DFT results

Formula & Symmetry & Case & Method & Remark & Result \\
\hline
Ru$_2$Si & Pnma, #62 & random vacancies on the Si sublattice, mean over directions with stationary atoms, defect-to-lattice-site ratio 6.2:100, or 19% of the silicon positions & LDA + Kubo-Greenwood on PBEsol geometries & not checked against measurements; many defects may have changed form on relaxing; a cell changed shape, which a film might not allow; not fully relaxed & ρ$_{res}$ 123 micro-ohm cm; specific residual resistivity of the defects ρ$_0$/c 20 μΩ cm per % of sites \\
a-InGaZnO$_4$ cooled at a rate of 270 × 10¹² K/s & - & O atom (bonded to 1 In and 2 Ga; to 1 In, 2 Ga and 1 Zn without the defect; 2.37 Å from the defect) at interstitial H (charge -1; as a hydroxyl; nearest metals Ga at 2.3 Å, Ga at 2.3 Å, Zn at 2.4 Å, Zn at 2.5 Å and In at 3.2 Å) & HSE06 on r²SCAN geometries & such values missed their lab check; a learned potential made the glass; metals trap two of the electrons, and in HSE06 such forms are almost never as stable as charge +1; includes a lasting rearrangement of the glass & ¹⁷O C_Q 3.84 MHz \\
CH$_3$C(CH)CH$_2$ adsorbed on the N/Ti-terminated TiN(100) surface & - & - & RPBE//rev-vdW-DF2 & the same calculation in rev-vdW-DF2 missed its lab check & formation energy with CH$_4$(g) and H$_2$(g) as reference states 5.45 eV \\
scission of the B–O bond in the borosilicate glass model cluster B(OH)$_2$-OSi(OH)$_3$ by aqueous OH⁻ & - & with 3 extra explicit water molecules and 1 M etchant, via an associative route & ωB97M-V/C-PCM//B3LYP-D4 & this method missed its lab check & free energy of the pre-reaction complex with respect to the isolated reactants at 25 °C -31.7 kJ mol⁻¹; G(TS1) − G(separated reactants) for B–O bond formation with H transfer at 25 °C 14.5 kJ mol⁻¹; ΔG(INT) vs. separated reactants (adduct, 25 °C) -35.6 kJ mol⁻¹; Gibbs free energy of TS2 (B–O bond cleavage) relative to the separated reactants at 25 °C 9.5 kJ mol⁻¹; Gibbs energy ΔG of the post-reactive complex relative to the reactants at infinite separation (25 °C) -32.4 kJ mol⁻¹ \\
Ti in place of one Ni atom 0.7 Å below the Ni-terminated δ-Ni2Si(100) surface & - & axes b < a < c & RPBE on rescaled rev-vdW-DF2 geometries & the same calculation in rev-vdW-DF2 missed its lab check on pure metals; a host atom moved far off its site & segregation energy relative to the equivalent site 3.8 Å below the surface (negative if this site is favored) -0.01 eV \\
Si(100)-(2×1), with one I on each dimer atom & - & etch step (*Si)2(*SiI)SiI + HI(g) → (*Si)(*SiI)SiI2 + *SiH (HI breaking the Si-Si back bond), 1.18 nm² cell & r²SCAN+rVV10 & includes the strain of a crowded layer & r(Si–I) (newly formed bond, product) 2.48 Å; r(Si–H) (newly formed bond, product) 1.49 Å \\
one-atom-thick Rh film lattice-matched to Cu(111) & - & - & r²SCAN+rVV10 & the slab's magnetism may be an artefact; the added element's arrangement is assumed & work function Φ 5.47 eV \\
gaseous ZrCl3(NCO) & - & name: trichloro(isocyanato)zirconium & binary-encounter-Bethe (BEB) theory on Hartree-Fock orbitals with an ωB97M-V threshold & not checked against measurements; Hartree-Fock's electronic state may differ from DFT's & electron collisional ionisation rate coefficient in a Maxwellian plasma with kT_e = 2 eV 1.8e-16 m³/s; electron collisional ionisation rate coefficient in a Maxwellian plasma with kT_e = 3 eV 2e-15 m³/s; electron collisional ionisation rate coefficient in a Maxwellian plasma with kT_e = 5 eV 1.6e-14 m³/s; electron collisional ionisation rate coefficient in a Maxwellian plasma with kT_e = 10 eV 9.9e-14 m³/s \\
amorphous InGaO_x (In/Ga = 1/1) & - & O atom (neighbours Ga at 1.92 Å (which has 5 O), In at 2.15 Å (6 O), In at 2.22 Å (6 O), In at 2.28 Å (6 O)), quenched sample no. 1, free of defects, convolved with a 1 eV broadening function, energies calibrated on the observed peak of ZnO & r²SCAN with half a core hole & not checked against measurements; a learned potential made the glass & O K-edge absorption cross section at the 1st of 3 peaks 0.84 Mb; maximum cross-section σ$_{max}$ of O K-edge absorption peak 2 of 3 0.82 Mb; O K-edge absorption cross section at the 3rd of 3 peaks 1.14 Mb \\
alpha-quartz SiO$_2$ & P3$_2$21, #154 & $\mathrm{H_{i}}$–$\mathrm{N_{O}}$ pair, charge -1, spin 1/2, about C1 symmetry, nucleus: Si with 4 O at 1.66 to 1.70 Å, 2.29 Å from the atom with the most spin & PBEsol on HSE06 geometries & this charge is never the stable one & atomic spin population (Voronoi partitioning) 0.229 electrons \\
gas-phase reaction of Sn(O$_2$CH) with a free electron to produce Sn and the O$_2$CH⁻ anion & - & - & ωB97M-V//ωB97X-D3(BJ) & not checked against measurements; an atom's spin-orbit lowering may be too small & thermodynamic threshold (T = 0 K) 0.65 eV \\
Al(CH$_3$)$_2$F on Rh(211) & - & - & optB88-vdW//rev-vdW-DF2 & the same calculation in rev-vdW-DF2 missed its lab check on binding energies; some starts fell apart, so it may be short-lived & adsorption free energy in the harmonic approximation at 200 °C and 10 Pa -0.96 eV; adsorption free energy in the harmonic approximation at 300 °C and 10 Pa -0.70 eV; adsorption free energy in the harmonic approximation at 400 °C and 10 Pa -0.43 eV \\
gas-phase DI channel e⁻ + CH$_3$CHF$_2$ → 2e⁻ + CH$_3$CF$_2$⁺ + H & - & parent molecule: 1,1-difluoroethane & ωB97M-V//ωB97X-D3(BJ) & - & thermodynamic threshold (T = 0 K) 11.89 eV \\
neutral Si–O bond hydrolysis in Si(OSiH$_3$)(OH)F–OSiH$_3$ (SiO$_2$ cluster model) in water & - & associative mechanism, in pure water, 3 extra water molecules treated explicitly & r²SCAN-D4/SMD//B3LYP-D4 & this method missed its lab check; the change with temperature is unreliable & per-bond log10 TST rate (rate in s⁻¹) in water alone at T = 80 °C 4.1; per-bond log10 TST rate (rate in s⁻¹) in water alone at T = 160 °C 4.1 \\
the gas-phase dissociation TeHI⁻ → TeI + H⁻ & - & - & ωB97M-V//ωB97X-D3(BJ) & not checked against measurements & dissociation energy at 0 K 3.70 eV \\
Gd-doped layered hexagonal GaN (8.33% of cation sites, layers held flat) & - & epitaxially strained to the (0001) plane of the wurtzite phase at +2% biaxial strain, single Ga$_{44}$Gd$_4$N$_{48}$ SQS & r²SCAN+rVV10 & - & average AIM (Bader) charge of Ga 1.69 e; average AIM (Bader) charge of Gd 1.90 e; average AIM (Bader) charge of N -1.70 e \\
amorphous phase of In-Ga-Zn-O with 2:1:2 cation stoichiometry & - & O atom (bonded to 2 In and 1 Ga; 3.37 Å from the defect) at an O vacancy (charge 0; the missing O was bonded to 3 In; nearest metals In at 1.8 Å, In at 1.9 Å, In at 2.5 Å, In at 3.2 Å and Zn at 3.5 Å) & LAK on r²SCAN geometries & such values missed their lab check; a learned potential made the glass & ¹⁷O C_Q 3.39 MHz \\
aqueous cleavage of the Ga-O bond of Ga(OH)2(H2O)-OSn(OH)3 (a cluster model of an oxide of In, Ga, Zn or Sn, such as IGZO or ITO) by H2O2 (keeping its O-O bond) & - & 3 additional explicit waters, etchant concentration 1 mol/L, via initial coordination of the entering group to the metal & PBE0-D3(BJ)/SMD//B3LYP-D4 & this method missed its lab check; the change with temperature is unreliable; the metal has fewer neighbors than in many solids, so may react far more easily than its film; the metal may hold too few waters; ωB97M-V's barriers on metals are below measured ones; forms with a further bridge, which can be much lower, were left out & log10 k (Eyring, per bond, k in s⁻¹, 80 °C, 1 M etchant) 4.3 \\
Mo(111) with one Mo atom 5.2 Å below the surface replaced by Ge & - & - & r²SCAN+rVV10 on rescaled rev-vdW-DF2 geometries & the same calculation in rev-vdW-DF2 missed its lab check on pure metals & substitution energy of Ge for Mo relative to bulk Ge and bulk Mo 0.39 eV \\
tetragonal (P42/nmc) phase of Hf$_{0.5}$Zr$_{0.5}$O$_2$ doped with Zn on 6.25% of cation sites, with 3.12% of the O sites vacant for charge compensation & - & fully relaxed Hf$_{15}$Zr$_{15}$Zn$_2$O$_{62}$ supercell, one special quasi-random structure & PBEsol & the same calculation in r2SCAN+rVV10 missed its lab check & relative energy (polar Pca2_1 phase = 0) 3.8 meV per formula unit \\
amorphous In-Ga-Zn oxide (In:Ga:Zn = 1:2:1) & - & Ga atom (bonded to 4 O at 1.84 to 1.89 Å), defect-free, quenched sample 2 & HSE06 on r²SCAN geometries & such values missed their lab check; a learned potential made the glass & ⁷¹Ga NMR quadrupolar coupling parameter C_Q 13.7 MHz \\
monoclinic HfO2 & P21/c & Na on Hf's site, charge -3 & r2SCAN & - & Hf Bader charge averaged over 4 atoms located 3.4 Å from the center of the defect 2.65 e; Hf Bader charge (one atom, 3.5 Å from the defect center) 2.64 e; O Bader charge (one atom, 3.6 Å from the defect center) -1.30 e \\
gas-phase ion-pair formation e⁻ + ZrCl3(StBu) → ZrCl3⁻ + StBu⁺ (rearranged) + e⁻ & - & - & B2GP-PLYP-D3(BJ)//ωB97X-D3(BJ) & not checked against measurements; a ground state's spin is unsure; spin-contaminated & thermodynamic threshold (T = 0 K) 8.84 eV \\
free-standing ZrO$_2$ slab (parent phase: polar orthorhombic Pca21, orientation: (011), cation layers: 8) & - & polar along c, both faces bare and identified by their as-cleaved polarity & r²SCAN+rVV10 & not checked against measurements; the film left that phase as it relaxed, and what it became depends on the search & slab energy in excess of the bulk crystal divided by the total area of both surfaces 1.567 J m⁻²; ΔE$_{tot}$ w.r.t. the bulk P21/c phase 497.2 meV per cation; vacuum level difference between the polar faces (positive minus negative) 0.00 eV \\